Simulation summary

[HSE06 on r2SCAN geometries] amorphous InGaZnO4 quenched at 270 K/ps, Ga atom (bonded to 4 O at 1.80 to 1.89 Å), quenched structure 6, no defects (remark: such values missed their lab check; a learned potential made the glass): quadrupole coupling C_Q of ⁷¹Ga = 22.0 MHz